Compound, Space group, measured, Theory, Theoretical energy gap [eV]
boron arsenate (BAsO4), P-43n, -, r²SCAN, 5.55
thallium pertechnetate (TlTcO4), Pnma, -, HSE, 3.36
GeIBr, Pmmn, -, HSE, 2.11
thallium(I) borohydride (TlBH4), F-43m, -, HSE, 4.83
SrBiO3, R3, -, HSE, 1.26
RbBe2F5, C2, -, DD-r2SCANH with spin-orbit coupling, 13.91
NiTa2Te5, Cmcm, -, r2SCAN+rVV10, 0.00
TlSb3O4I2, Amm2, -, HSE, 2.10
2H-lead iodide, -, band gap = 2.6 eV (300 K), HSE, 2.88
thallium triiodide (TlI3), C2/m, -, r2SCAN+rVV10, 1.09
KAcPo2, P-3m1, -, DD-RSH-CAM with spin-orbit coupling, 1.76
CsZnAs, P63/mmc, -, DD-RSH-CAM with spin-orbit coupling, 1.20
ordered PdTe0.5Se0.5, P-6m2, -, GGA-PBEsol, 0.00
CdCN2, R3m, -, DD-RSH-CAM with spin-orbit coupling, 4.28
scheelite-type zirconium germanate, -, -, r²SCAN, 4.60
CuAu-ordered GaSb0.5As0.5, -, "GaSb0.5As0.5 (alloy, F-43m): band gap = 0.81 eV", HSE, 0.57